DFT results

crystal & symmetry & method & result \\
\hline
Rb$_{2}$Fe$_{4}$O$_{7}$ & No. 162 & r2SCAN+U fit to orders & spin-wave bandwidth (total-energy mapping method) 122 meV; paramagnetic Curie temperature θ$_{p}$ by total-energy mapping of magnetic orders -1074 K; spin-wave velocity (total-energy mapping) 28.2 km s⁻¹; Néel temperature in the mean-field approximation from a fit to the energies of magnetic configurations 1019 K \\
zircon-type yttrium chromate(V) & - & r2SCAN+U fit to orders & spin-wave bandwidth (total-energy mapping method) 59 meV; paramagnetic Curie temperature θ$_{p}$ by total-energy mapping of magnetic orders 60 K; spin stiffness D (fit to magnetic orderings) 89 meV Å² \\
LiCr$_{5}$Se$_{8}$ & No. 12 & r2SCAN fit to orders & spin-wave bandwidth (total-energy mapping method) 94 meV; paramagnetic Curie temperature θ$_{p}$ by total-energy mapping of magnetic orders 356 K; spin stiffness D (fit to magnetic orderings) 137 meV Å² \\
BaCaCo2O5 & P4/nbm & r2SCAN+U+rVV10 fit to orders & spin-wave bandwidth (total-energy mapping method) 125 meV; paramagnetic Curie temperature θ$_{p}$ by total-energy mapping of magnetic orders -1104 K; spin-wave velocity (total-energy mapping) 41.5 km s⁻¹ \\
NaCrF6 & R-3 & r2SCAN+U fit to orders & spin-wave bandwidth (total-energy mapping method) 5 meV; paramagnetic Curie temperature θ$_{p}$ by total-energy mapping of magnetic orders 5 K; spin stiffness D (fit to magnetic orderings) 8 meV Å² \\
Ac$_{2}$NiMnO$_{6}$ & No. 225 & r2SCAN+U fit to orders & spin-wave bandwidth (total-energy mapping method) 265 meV; paramagnetic Curie temperature θ$_{p}$ by total-energy mapping of magnetic orders 461 K; spin stiffness D (fit to magnetic orderings) 184 meV Å² \\
CoMnF$_{6}$ & No. 148 & r2SCAN+U fit to orders & spin-wave bandwidth (total-energy mapping method) 10 meV; paramagnetic Curie temperature θ$_{p}$ by total-energy mapping of magnetic orders 31 K; spin stiffness D (fit to magnetic orderings) 14 meV Å² \\
RbMnBr3 & Pm-3m & r2SCAN+U+rVV10 fit to orders & spin-wave bandwidth (total-energy mapping method) 12 meV; paramagnetic Curie temperature θ$_{p}$ by total-energy mapping of magnetic orders -170 K; spin-wave velocity (total-energy mapping) 5.6 km s⁻¹ \\